{"compound": "CdCl2 (cadmium(II) chloride)", "space_group": "P-4m2, tetragonal", "system": "two-dimensional structure, number of layers: 2", "method": "PBEsol+D3(BJ)", "electron affinity (EA) [eV]": 4.2}
{"compound": "ThB6", "space_group": "Pm-3m", "system": "(311) surface, 3.7 Å film", "method": "r2SCAN+D4", "theoretical bandgap [eV]": 0.0, "experimental value": "bulk ThB6 (CaB6 type, Pm-3m): band gap = 0 eV (a metal, no gap)"}
{"compound": "Sn2GeZnO4", "space_group": "Pm, monoclinic", "system": "two-dimensional structure, number of layers: 2", "method": "optB88-vdW", "average electron effective mass [mₑ]": 0.91}
{"compound": "MnS (manganese monosulfide)", "space_group": "R-3m, rhombohedral", "method": "DFT-PBEsol", "maximum spin magnetic moment on a single atom [μ_B]": 3.974, "experimental value": "MnS (α, Fm-3m): ordered moment = 5 μB (for Mn, 4.2 K)"}
{"compound": "BiSb3SeTe5", "space_group": "Cm, monoclinic", "system": "neutral missing Te atom (v_Te) (site 4 of 5), 30-atom supercell, elemental reference states", "method": "optB88-vdW", "remark": "doubtful: it includes the strain energy of another functional's geometry", "formation energy [eV]": 1.6}
{"compound": "W2Se3Te", "space_group": "C2/m", "system": "sheet, 2 layers", "method": "r2SCAN+D3(BJ)", "cleaving energy [J/m²]": 0.5}
{"compound": "Ga2In4P3As3", "space_group": "P3m1, trigonal", "method": "DFT-PBEsol", "formation energy [eV/atom]": -0.2}
{"compound": "HfZrTa2O8", "space_group": "Pm", "system": "neutral O interstitial, 24-atom cell", "method": "DFT-PBEsol", "average DOS within approximately ±0.4 eV of the Fermi level [states/eV per atom]": 0.296}
{"compound": "ScInO3", "space_group": "P63/mmc, hexagonal", "system": "neutral missing O atom (v_O) (4-fold site), 30-atom supercell, elemental reference states", "method": "DFT-PBEsol", "formation energy [eV]": 4.7}
{"compound": "monoclinic yttrium orthoniobate (010)", "system": "5.5-Å-thick slab", "method": "DFT-PBEsol", "mean nearest-neighbour distance [Å]": 1.904, "vertical distance between the film's topmost and bottommost nuclei [Å]": 4.623, "separation of the closest pair of atoms [Å]": 1.841}
{"compound": "Pt2Nb (110)", "space_group": "Immm, orthorhombic", "system": "9.1-Å-thick slab", "method": "DFT-PBE", "E_surf [J/m²]": 1.9}
{"compound": "Ga7AlP7Sb", "space_group": "Cm, monoclinic", "method": "SevenNet-0 (machine-learned potential)", "v_L (polycrystal) [km s⁻¹]": 5.182, "isotropic aggregate V_S [km s⁻¹]": 2.679, "elastic Debye temperature θ_D [K]": 320.0}
{"compound": "Cd2SrAs2 (10-11)", "space_group": "P-3m1, trigonal", "system": "3.4-Å-thick slab", "method": "PET-OMat-S (machine-learned potential)", "E_surf [J/m²]": 0.4}
{"compound": "Ge3Si3N8", "space_group": "C2, monoclinic", "method": "PBE0@PBE", "theoretical max. energy gap near E_F [eV]": 5.224, "theoretical highest occupied to lowest unoccupied eigenvalue gap [eV]": 5.224}
{"compound": "SiC (carborundum)", "space_group": "P63/mmc, hexagonal", "method": "DFT-PBEsol", "remark": "doubtful", "average DOS within approximately ±0.4 eV of the Fermi level [states/eV per atom]": 0.095}
{"compound": "Cu3In2ScO6", "space_group": "C2/m, monoclinic", "method": "MACE-MPA-0+D3(BJ) (machine-learned potential)", "cell volume per atom [Å³/atom]": 14}
{"compound": "In3P2As", "space_group": "P3m1", "system": "neutral As vacancy, 24-atom cell, from the pure elements", "method": "PET-OMat-S (machine-learned potential)", "formation energy [eV]": 2.1}
{"compound": "scheelite-type NaO4I (001)", "system": "14.7-Å-thick slab", "method": "SCAN", "electron affinity (EA) [eV]": 6.1}
{"compound": "WCrN2", "space_group": "Pmm2, orthorhombic", "method": "DFT-PBE", "remark": "doubtful", "a-axis lattice constant [Å]": 2.764, "lattice parameter b [Å]": 2.799, "c lattice constant [Å]": 4.818, "theoretical density [g/cm^3]": 11.75, "mean nearest-neighbour distance [Å]": 2.111, "W–neighbour distance averaged over the 6 closest atoms [Å]": 2.140}
{"compound": "Ga3InSe3S", "space_group": "P3m1, trigonal", "system": "neutral missing Ga atom (v_Ga) (site 3 of 3), 32-atom supercell, elemental reference states", "method": "PET-OMAD-S+D3(BJ) (machine-learned potential)", "formation energy [eV]": 2.3}
{"compound": "breithauptite (nickel monoantimonide)", "system": "(10-10) slab, 13.7-Å-thick slab", "method": "DFT-r2SCAN", "work function Φ [eV]": 4.7}
{"compound": "IrZr2 (101)", "space_group": "I4/mcm, tetragonal", "system": "10.6-Å-thick slab", "method": "DFT (LDA)", "theoretical bandgap [eV]": 0.0, "experimental value": "bulk IrZr2 (I4/mcm): band gap = 0 eV (a metal, no gap)"}
{"compound": "WSTe", "space_group": "R3m, rhombohedral", "method": "MACE-MPA-0+D3(BJ) (machine-learned potential)", "formation energy [eV/atom]": -0.5}
{"compound": "AlB2-type tantalum diboride", "space_group": "P6/mmm, hexagonal", "method": "DFT (LDA)", "average DOS within approximately ±0.4 eV of the Fermi level [states/eV per atom]": 0.312}
{"compound": "Al3BN4", "space_group": "P-6m2, hexagonal", "method": "SCAN", "remark": "doubtful: it includes the strain energy of another functional's geometry", "mixing energy relative to BN and AlN in the P-6m2 structure [meV per atom]": 452.9}
{"compound": "ferroelectric LiTaO3", "space_group": "R3c", "method": "DFT-PBE", "formation energy [eV/atom]": -2.7, "experimental value": "formation enthalpy = -1419.2 kJ/mol, or -2.9418 eV/atom (hexagonal, 298 K)"}
{"compound": "Zn3CdS2Te2", "space_group": "Cmm2, orthorhombic", "system": "Te-site As (As_Te), 25% As doping", "method": "DFT-r2SCAN", "a-axis lattice constant [Å]": 7.869, "lattice parameter b [Å]": 8.326, "c lattice constant [Å]": 5.955, "average of the 4 shortest interatomic distances from the doping site [Å]": 2.458, "per-atom volume change ΔV/V_0 [%]": -3.514}
{"compound": "NbSSe", "space_group": "R3m, rhombohedral", "system": "two-dimensional structure, thickness 1 layer", "method": "PBE+D3(BJ)", "average DOS within approximately ±0.2 eV of the Fermi level [states/eV per atom]": 0.906}
{"compound": "chalcopyrite silver indium diselenide (110)", "space_group": "I-42d, tetragonal", "system": "8.6-Å-thick slab", "method": "DFT-r2SCAN", "E_surf [J/m²]": 0.4}
{"compound": "alpha-germanium monoselenide", "space_group": "Pnma, orthorhombic", "system": "two-dimensional structure, number of layers: 3", "method": "DFT (LDA)", "remark": "doubtful", "cleaving energy [J/m²]": 0.4}
{"compound": "HfSnO4", "space_group": "Cmmm", "method": "HSE06@PBE", "theoretical bandgap [eV]": 4.4}
{"compound": "wurtzite InSb", "space_group": "P63mc", "system": "(11-20) surface, 4.7 Å film", "method": "DFT-PBEsol", "electron affinity (EA) [eV]": 3.5, "experimental value": "InSb (zincblende, F-43m): electron affinity = 4.59 eV (298 K)"}